Calculated properties

binary-encounter-Bethe (BEB) theory on G0W0 levels//ωB97X-D3(BJ) run on gaseous HfPh(OMe)3, name: trimethoxo(phenyl)hafnium (remark: not checked against measurements) finished: total electron-impact ionization cross section at the peak = 34.1 Å², incident electron energy at maximum ionization cross section = 75 eV
binary-encounter-Bethe (BEB) theory on G0W0 levels//ωB97X-D3(BJ) run on gaseous CrCp(OH), name: (cyclopentadienyl)(hydroxo)chromium (remark: not checked against measurements) finished: total electron-impact ionization cross section at the peak = 18.1 Å², incident electron energy at maximum ionization cross section = 78 eV
binary-encounter-Bethe (BEB) theory on G0W0 levels//ωB97X-D3(BJ) run on gaseous SiOI2, name: diiodooxosilicon (remark: this method missed its lab check) finished: total electron-impact ionization cross section at the peak = 14.4 Å²
binary-encounter-Bethe (BEB) theory on G0W0 levels//ωB97X-D3(BJ) run on gaseous SiMe2(tBu), name: (tert-butyl)dimethylsilicon (remark: this method missed its lab check) finished: total electron-impact ionization cross section at the peak = 22.4 Å²
binary-encounter-Bethe (BEB) theory on G0W0 levels//ωB97X-D3(BJ) run on gaseous BMeI, name: iodo(methyl)boron (remark: this method missed its lab check) finished: total electron-impact ionization cross section at the peak = 10.8 Å²
binary-encounter-Bethe (BEB) theory on Hartree-Fock orbitals with an ωB97M-V threshold run on gaseous GaMe2(CF3), name: dimethyl(trifluoromethyl)gallium (remark: this method missed its lab check) finished: total electron-impact ionization cross section at the peak = 12.5 Å²
binary-encounter-Bethe (BEB) theory on G0W0 levels//ωB97X-D3(BJ) run on gaseous PdH(hfac), name: (hexafluoroacetylacetonato)hydridopalladium (remark: not checked against measurements) finished: total electron-impact ionization cross section at the peak = 24.4 Å², incident electron energy at maximum ionization cross section = 102 eV
binary-encounter-Bethe (BEB) theory on G0W0 levels//ωB97X-D3(BJ) run on gaseous SiBr(NMe2), name: bromo(dimethylamido)silicon (remark: this method missed its lab check) finished: total electron-impact ionization cross section at the peak = 16.3 Å²
binary-encounter-Bethe (BEB) theory on Hartree-Fock orbitals with an ωB97M-V threshold run on gaseous SiMe3(OEt), name: ethoxytrimethylsilane (remark: this method missed its lab check) finished: total electron-impact ionization cross section at the peak = 18.4 Å²
binary-encounter-Bethe (BEB) theory on Hartree-Fock orbitals with an ωB97M-V threshold run on gaseous SiCl3I, name: trichloroiodosilane (remark: this method missed its lab check) finished: total electron-impact ionization cross section at the peak = 16.3 Å²
binary-encounter-Bethe (BEB) theory on Hartree-Fock orbitals with an ωB97M-V threshold run on gaseous AlMe2(iPr), name: isopropyldimethylaluminium (remark: this method missed its lab check) finished: total electron-impact ionization cross section at the peak = 17.5 Å²
binary-encounter-Bethe (BEB) theory on G0W0 levels//ωB97X-D3(BJ) run on gaseous W(CO)4, name: tetracarbonyltungsten (remark: not checked against measurements) finished: total electron-impact ionization cross section at the peak = 18.8 Å², incident electron energy at maximum ionization cross section = 82 eV
binary-encounter-Bethe (BEB) theory on Hartree-Fock orbitals with an ωB97M-V threshold run on gaseous Se(NHMe)(NEtMe), name: (ethylmethylamido)(methylamido)selenium (remark: this method missed its lab check) finished: total electron-impact ionization cross section at the peak = 19.5 Å²
binary-encounter-Bethe (BEB) theory on Hartree-Fock orbitals with an ωB97M-V threshold run on gaseous GaMeCl, name: chloro(methyl)gallium (remark: this method missed its lab check) finished: total electron-impact ionization cross section at the peak = 9.31 Å²
binary-encounter-Bethe (BEB) theory on G0W0 levels//ωB97X-D3(BJ) run on gaseous TaH2, name: tantalum dihydride (remark: not checked against measurements; a ground state's spin is unsure) finished: total electron-impact ionization cross section at the peak = 7.98 Å², incident electron energy at maximum ionization cross section = 54 eV
binary-encounter-Bethe (BEB) theory on Hartree-Fock orbitals with an ωB97M-V threshold run on gaseous NbF4(OiPr), name: tetrafluoro(isopropoxo)niobium (remark: not checked against measurements) finished: total electron-impact ionization cross section at the peak = 15.1 Å², incident electron energy at maximum ionization cross section = 102 eV